Calculated properties

Compound  Symmetry  System  Method  Density of states within about 0.2 eV of the Fermi level [states/eV per atom]
SnMoTe4  P-6m2  on the lattice of TiMoTe4  DFT-LDA  0.399
BAl3SbAs3  P3m1  -  r2SCAN meta-GGA  0.060
Ba-Zn-In compound BaZn₃In  I4mm  -  r2SCAN meta-GGA  0.552
Ta₂WZrC₄ (tantalum tungsten zirconium carbide)  Cmmm  in the Ta₂WTiC₄ lattice  HSE06 hybrid DFT  0.235